Computed values

Fe13Zn3 (Amm2); r²SCAN; enthalpy of formation 0.02 eV/atom
SrCa26O27 (Fm-3m); r2SCAN0; net magnetic moment μ 0.00 Bohr magnetons per atom
(112)-oriented NbPd6In surface (P4/mmm), slab: large; BEEF-vdW, on RPBE's structures; O adsorption energy (BEEF-vdW) -1.23 eV
MnPd72Si23 (P1); r²SCAN; computed E_g 0.00 eV
(102)-oriented CdBeSe2 surface (I-42d); r²SCAN; γ_surf 0.42 J/m^2
(103)-oriented YIrGe2 surface (Immm); r²SCAN; γ_surf 1.19 J/m^2
(061)-oriented LaPO surface (Cmcm); r²SCAN (remark: perhaps lowered by a distortion); γ_surf 0.82 J/m^2
(100)-oriented Cu4SiP8 surface (I4_1/a); r²SCAN; VBM depth below vacuum 4.81 eV
CuInSnSe4 (I-4); HSE; computed lowest direct bandgap 1.26 eV; bandgap calculated with spin–orbit coupling (SOC) 1.16 eV; vs expt.: CuInSnSe4 (tetragonal): band gap 0.71 eV
Bi3InS6 (R3m); HSE; computed E_g 1.64 eV
LuY3Bi8Ta4O28 (P2/m); r2SCANh; enthalpy of formation -2.45 eV/atom
magnesium niobate (MgNb2O6) (Pbcn), Mn_Mg; r2SCAN, against HSE06's band edges; donor level below the CBM 2.35 eV; acceptor ionisation energy (E_A − E_V) 4.62 eV; distance of the deepest charge transition level from the closer band edge 2.38 eV
(13-41)-oriented VSi15N32 surface (R-3); r²SCAN; γ_surf 2.88 J/m^2
Ni2Mn3O8 (C2/m); r2SCAN+U, with faces that a learned potential relaxed and DFT didn't; nanoparticle formation energy ΔE_f at a size of 5 nm, using slab models relaxed only with a machine-learned interatomic potential -1.562 eV/atom
CuAu6In2 (P42/mnm); r²SCAN; net magnetic moment μ 0.00 Bohr magnetons per atom
Ba3CoN3 (P63/m), (10-12) surface; r²SCAN; γ_surf 0.56 J/m^2
Cd4ZnS5 (R3m); r2SCAN+U, scaled to measurement; E_em(Mn²⁺) from r²SCAN+U 2.25 eV
BaPb3Te4 (Cmmm); r2SCAN+rVV10; shear elastic modulus 22 GPa; Young's modulus (Y) 56 GPa
FeCoB (Fmmm); r²SCAN (remark: 70% if the elements aren't told apart); fractional area of the dominant set of symmetry-equivalent faces on the Wulff polyhedron 37 %
CuMg2AlSe4 (I-42m); HSE; computed lowest direct bandgap 2.76 eV
Sr2AgO3 (Immm), V_Sr[0]; r²SCAN; total magnetic moment change ΔM upon vacancy formation 0.00 μB
Rb2Sn2Te3 (C2/c); an optimally tuned hybrid (PBE-based, with a spin-orbit correction); computed E_g,dir − E_g,fund (OT hybrid functional) 0.00 eV
MnVO4 (Imma); r²SCAN; shear elastic modulus 76 GPa; Young's modulus (Y) 189 GPa
Hf3Si (P42/n), (210) surface; r²SCAN; γ_surf 2.17 J/m^2